{"formula": "SrLaMnSbO6", "sg": "Pc", "xc": "r2SCAN+U", "heat of formation [eV per atom]": -2.7}
{"formula": "CuMg2N2", "sg": "I4/mmm", "xc": "r2SCAN+rVV10", "net magnetic moment μ [Bohr magnetons per atom]": 0.0}
{"formula": "Ti3Te2", "sg": "I4/mmm", "xc": "r2SCAN+rVV10", "heat of formation [eV per atom]": -0.6}
{"formula": "Hf₅O₉S", "sg": "P2₁/c", "xc": "r2SCAN", "modulus of rigidity [GPa]": 112, "Young's modulus (Y) [GPa]": 288}